DFT results

| compound | space group | system | theory | remark | formation energy E_f [eV] |
|---|---|---|---|---|---|
| Cd4Al6O12S | I-43m | neutral O vacancy, 46-atom cell, from the pure elements | HSE06 hybrid DFT | doubtful: it includes the strain energy of another functional's geometry | 5.57 |
| BaGaO8P2 | #12 | neutral P interstitial (P_i), 36-atom simulation cell, with respect to the elemental phases | r2SCAN meta-GGA | - | -4.93 |